{"formula": "tetragonal LuMgPd₂", "sg": "P4/mmm", "xc": "DFT-r2SCAN", "density [g/cm³]": 9.53, "energy above competing phases [meV/atom]": 4, "cohesive energy [eV/atom]": 4.39, "states at Fermi level [per eV per atom]": 0.35}
{"formula": "orthorhombic Tl₂CdSe₂", "sg": "Ibam", "xc": "r2SCAN+rVV10", "density [g/cm³]": 7.44, "energy above competing phases [meV/atom]": 56, "cohesive energy [eV/atom]": 2.78}
{"formula": "tetragonal RbRuP", "sg": "P4/nmm", "xc": "vdW-DF3-opt2", "density [g/cm³]": 4.18, "energy above competing phases [meV/atom]": -33, "states at Fermi level [per eV per atom]": 0.47}
{"formula": "orthorhombic Nd₂TiO₃S₂", "sg": "Immm", "xc": "DFT-r2SCAN", "density [g/cm³]": 5.60, "energy above competing phases [meV/atom]": 157}
{"formula": "triclinic NaTbSi₂O₆", "sg": "P1̄", "xc": "DFT-r2SCAN", "density [g/cm³]": 3.93, "energy above competing phases [meV/atom]": 1}
{"formula": "monoclinic ordered LaI₀.₅Cl₀.₅O₃", "sg": "P2₁/c", "xc": "DFT-r2SCAN", "density [g/cm³]": 5.36, "energy above competing phases [meV/atom]": 9, "cohesive energy [eV/atom]": 4.92}
{"formula": "tetragonal Na₂LiTl₂", "sg": "I4/mmm", "xc": "DFT-r2SCAN", "density [g/cm³]": 5.82, "cohesive energy [eV/atom]": 1.74, "states at Fermi level [per eV per atom]": 0.425}
{"formula": "hexagonal HfBeSi", "sg": "P6₃/mmc", "xc": "DFT-PBEsol", "density [g/cm³]": 8.65, "states at Fermi level [per eV per atom]": 0.13}
{"formula": "hexagonal Yb₃AuIn₃Ge₂", "sg": "P6̄2m", "xc": "DFT-r2SCAN", "density [g/cm³]": 9.75, "energy above competing phases [meV/atom]": -30, "cohesive energy [eV/atom]": 3.43, "states at Fermi level [per eV per atom]": 0.39}
{"formula": "Zr6RuSb2", "sg": "I4/mmm", "xc": "DFT-r2SCAN", "density [g/cm³]": 7.22, "energy above competing phases [meV/atom]": 197, "cohesive energy [eV/atom]": 5.53, "states at Fermi level [per eV per atom]": 0.47}
{"formula": "CeCl2F6", "sg": "C2", "xc": "r2SCAN+rVV10", "density [g/cm³]": 3.78, "cohesive energy [eV/atom]": 3.73}
{"formula": "monoclinic CsIClF", "sg": "P2₁/m", "xc": "DFT-r2SCAN", "density [g/cm³]": 3.40, "energy above competing phases [meV/atom]": 27}
{"formula": "Cs2AgBiCl6", "sg": "P-3m1", "xc": "r2SCAN+rVV10", "density [g/cm³]": 4.32, "energy above competing phases [meV/atom]": 25, "cohesive energy [eV/atom]": 3.14}
{"formula": "hexagonal Mg₂PdB₂", "sg": "P6₃/mmc", "xc": "DFT-r2SCAN", "density [g/cm³]": 4.77, "energy above competing phases [meV/atom]": 101, "cohesive energy [eV/atom]": 4.28, "states at Fermi level [per eV per atom]": 0.26}
{"formula": "monoclinic ordered Hf₀.₅Zr₀.₅Se₀.₅S₂.₅", "sg": "Pm", "xc": "r2SCAN+rVV10", "density [g/cm³]": 5.00, "energy above competing phases [meV/atom]": 14, "cohesive energy [eV/atom]": 5.23}
{"formula": "Ag3PSe4", "sg": "Pmn21", "xc": "DFT-r2SCAN", "density [g/cm³]": 5.71, "cohesive energy [eV/atom]": 2.92}